| Compound | Space group | System | measured | Functional | Remark | Highest optical phonon frequency at Γ [cm⁻¹] |
|---|---|---|---|---|---|---|
| Ru₂RhAl₃ intermetallic | No. 65 | - | - | PET-OMat-S (machine-learned potential) | without LO-TO splitting | 334 |
| indium gallium antimonide (InGa₄Sb₅) | No. 44 | - | - | PET-OMat-S (machine-learned potential) | without LO-TO splitting | 206 |
| rubidium gold silicide (RbAu₃Si) | No. 160 | - | - | PET-OMat-S (machine-learned potential) | without LO-TO splitting | 269 |
| rubidium sodium cadmium selenide (RbNaCdSe₂) | No. 119 | - | - | SevenNet-0+D3(BJ) (machine-learned potential) | without LO-TO splitting | 226 |
| Ge2S3Te | Pm | - | - | r2SCAN+D3(BJ) | without LO-TO splitting | 365 |
| rock-salt SrSe | No. 225 | - | zone-centre TO phonon 141 cm⁻¹ | GGA-PBEsol | without LO-TO splitting | 137 |
| Ge₇S₂SeTe₄ | No. 160 | - | - | GGA-PBEsol | without LO-TO splitting | 231 |
| BaZnOSe | No. 186 | - | - | r²SCAN | without LO-TO splitting | 593 |
| Nb₅Mo intermetallic | No. 65 | - | - | PET-OMat-S (machine-learned potential) | without LO-TO splitting | 235 |
| Ta₃Ru₄Cu intermetallic | No. 47 | - | - | PET-MAD-S 1.6 (machine-learned potential) | without LO-TO splitting | 219 |
| SrGa6 | P4/mmm | - | - | GGA-PBEsol | without LO-TO splitting | 261 |
| GaAl2N3 | P3m1 | +2% biaxial strain in the (0001) plane | - | r²SCAN | without LO-TO splitting | 781 |
| gallium aluminum nitride (GaAlN₂) | No. 59 | +3% shear strain between [010] and [001] | - | r²SCAN | without LO-TO splitting | 706 |
| Cu₂Ga₂STe₃ | No. 5 | - | - | HSE | without LO-TO splitting | 311 |
| GaPV₂O₈ | No. 12 | on the lattice of AlGaV2O8 | - | SevenNet-l3i5 (machine-learned potential) | without LO-TO splitting | 826 |
| Pd₃PtSn₄ intermetallic | No. 6 | - | - | GGA-PBEsol | without LO-TO splitting | 191 |
| potassium magnesium antimonide (KMg₄Sb₃) | No. 166 | - | - | HSE | without LO-TO splitting | 309 |
| MnPd2 | C2/m | - | - | SevenNet-0 (machine-learned potential) | not the ground state; without LO-TO splitting | 184 |
| Na₂AgAsO₄ | No. 82 | - | - | BEEF-vdW | without LO-TO splitting | 728 |
| Ca3Mg3Ga2 | P-62m | - | - | PET-OMAD-S (machine-learned potential) | without LO-TO splitting | 208 |
| HfCuZn₂ intermetallic | No. 216 | - | - | GGA-PBEsol | without LO-TO splitting | 199 |
| InAl4Sb5 | I-4 | - | - | LDA | without LO-TO splitting | 317 |
| wurtzite BeS | No. 186 | -1.5% biaxial strain in the (11-20) plane | - | GGA-PBEsol | without LO-TO splitting | 633 |
| InRhPdZn intermetallic | No. 216 | - | - | r²SCAN | without LO-TO splitting | 189 |
| sodium lead tin chloride (Na₂PbSnCl₆) | No. 146 | -3% uniaxial strain along [0001], other dimensions held | - | GGA-PBEsol | without LO-TO splitting | 229 |
| titanium molybdenum silicide (Ti₃MoSi₂) | No. 42 | +2% uniaxial strain along [010], other dimensions held | - | GGA-PBEsol | without LO-TO splitting | 459 |
| barium strontium tin sulfide (BaSrSn₂S₄) | No. 10 | - | - | r²SCAN | without LO-TO splitting | 243 |
| tin selenide (SnSe) | No. 156 | - | - | rVV10 | doubtful: it relaxed to a cell whose proportions differ from the given one's by over 8%; without LO-TO splitting | 164 |
| WIr₂In intermetallic | No. 123 | - | - | PET-MAD-S 1.6 (machine-learned potential) | without LO-TO splitting | 185 |
| MgMnCo₂ intermetallic | No. 123 | -2.25% biaxial strain in the (001) plane, other dimensions held | - | r²SCAN | without LO-TO splitting | 316 |
| LaCoGa₅ intermetallic | No. 123 | - | - | r²SCAN | without LO-TO splitting | 233 |
| CdPd5As | P4/mmm | - | - | HSE | without LO-TO splitting | 233 |